First-principles data

MnRh5Cu2 in I4/mmm, neutral Mn vacancy, 32-atom cell by DFT-r2SCAN => DOS within ~0.4 eV of E_F 1.150 states/eV per atom, spin polarization near the Fermi level 25.93 %, M_tot per cell 6.559 Bohr magnetons, largest atomic spin magnetic moment 3.729 Bohr magnetons
monoclinic RhSnTe in P21/c, (100)-oriented surface, 11.8 Å thick by r2SCAN+rVV10 => VBM depth below vacuum 4.98 eV
tetragonal Cu4FeS4 in I-42m, Sn_Fe, substitution level 1/4 by DFT-r2SCAN => ΔE_sub 2.22 eV
Mg4IrPdIn2 in P-6m2, (11-20) surface, 6.9 Å film by DFT-r2SCAN => surface formation energy 1.05 J/m2
Cr3Si-type triniobium aluminide, Ga_Al, doped with 25% gallium by DFT-r2SCAN (remark: doubtful: the cells may differ in a second way, such as a distortion that only some of them made, so their differences needn't come from the stated change) => DOS within ~0.4 eV of E_F 1.193 states/eV per atom
tetragonal CuGeHfSi in P4/nmm, neutral Hf_i, 32-atom supercell, referenced to the pure elements by BEEF-vdW (remark: doubtful: it includes the strain energy of another functional's geometry) => ΔE_f 3.84 eV
HfS2Te2Zr, Nb_Hf in a sheet, substitution level 1/6 by vdW-DF2 (remark: doubtful: it includes the strain energy of another functional's geometry) => ΔE_sub 1.85 eV
monoclinic AsBi2La4N2 in C2/m by PET-OMat-S (machine-learned potential) => V/N 31.6 A^3/atom